First-principles data

| Formula | Method | Remark | Result |
|---|---|---|---|
| a-Ta16.2Bi9.7Al3.9Nb2.6O67.5 | r2SCAN+rVV10 | a learned potential made the glass; this method failed its lab check; its conductivities tend to be low | vibrational thermal conductivity at 100 K in the Allen–Feldman model 0.312 W/(m·K); vibrational thermal conductivity at 150 K in the Allen–Feldman model 0.421 W/(m·K); vibrational thermal conductivity at 200 K in the Allen–Feldman model 0.502 W/(m·K); vibrational thermal conductivity at 250 K in the Allen–Feldman model 0.562 W/(m·K); vibrational thermal conductivity at 400 K in the Allen–Feldman model 0.663 W/(m·K); vibrational thermal conductivity at 500 K in the Allen–Feldman model 0.696 W/(m·K) |
| a-GeSbTeSe (atomic ratio Ge:Sb:Te:Se = 7:23:24:46) | r2SCAN+rVV10 | a learned potential made the glass; this method failed its lab check; its conductivities tend to be low | vibrational thermal conductivity at 600 K in the Allen–Feldman model 0.149 W/(m·K) |
| amorphous In80Si20 oxide | r2SCAN+rVV10 | a learned potential made the glass; this method failed its lab check; its conductivities tend to be low | vibrational thermal conductivity at 100 K in the Allen–Feldman model 0.402 W/(m·K); vibrational thermal conductivity at 150 K in the Allen–Feldman model 0.515 W/(m·K); vibrational thermal conductivity at 200 K in the Allen–Feldman model 0.590 W/(m·K); vibrational thermal conductivity at 250 K in the Allen–Feldman model 0.641 W/(m·K); vibrational thermal conductivity at 400 K in the Allen–Feldman model 0.721 W/(m·K); vibrational thermal conductivity at 500 K in the Allen–Feldman model 0.745 W/(m·K) |
| amorphous Ti60Ta21Nb19 oxide | r2SCAN+rVV10 | a learned potential made the glass; this method failed its lab check; its conductivities tend to be low | vibrational thermal conductivity at 600 K in the Allen–Feldman model 1.16 W/(m·K) |
| a-Hf–Mg–Zr–O–N (17.6 at.% Hf, 15.3 at.% Mg, 6.3 at.% Zr, 56.6 at.% O and 4.3 at.% N) | r2SCAN+rVV10 | a learned potential made the glass; this method failed its lab check; its conductivities tend to be low | vibrational thermal conductivity at 100 K in the Allen–Feldman model 0.402 W/(m·K); vibrational thermal conductivity at 150 K in the Allen–Feldman model 0.577 W/(m·K); vibrational thermal conductivity at 200 K in the Allen–Feldman model 0.707 W/(m·K); vibrational thermal conductivity at 250 K in the Allen–Feldman model 0.800 W/(m·K); vibrational thermal conductivity at 400 K in the Allen–Feldman model 0.946 W/(m·K); vibrational thermal conductivity at 500 K in the Allen–Feldman model 0.990 W/(m·K) |
| amorphous Sb47Ge15Te38 | r2SCAN+rVV10 | a learned potential made the glass; this method failed its lab check; its conductivities tend to be low | vibrational thermal conductivity at 100 K in the Allen–Feldman model 0.152 W/(m·K); vibrational thermal conductivity at 150 K in the Allen–Feldman model 0.158 W/(m·K); vibrational thermal conductivity at 200 K in the Allen–Feldman model 0.160 W/(m·K); vibrational thermal conductivity at 250 K in the Allen–Feldman model 0.161 W/(m·K); vibrational thermal conductivity at 400 K in the Allen–Feldman model 0.162 W/(m·K); vibrational thermal conductivity at 500 K in the Allen–Feldman model 0.163 W/(m·K) |
| a-GeSeS (atomic ratio Ge:Se:S = 32:43:25) | r2SCAN+rVV10 | a learned potential made the glass; this method failed its lab check; its conductivities tend to be low | vibrational thermal conductivity at 600 K in the Allen–Feldman model 0.157 W/(m·K) |
| amorphous C48Si24H17N11 at 2.018 g/cm³ | r2SCAN+rVV10 | a learned potential made the glass; this method failed its lab check; its conductivities tend to be low | vibrational thermal conductivity at 600 K in the Allen–Feldman model 1.00 W/(m·K) |